Simulation summary

crystal; space group; theory; electronic density of states near the Fermi level (within about 0.2 eV) [states/eV per atom]
Hf2RuGe; P21/m; r2SCAN; 0.329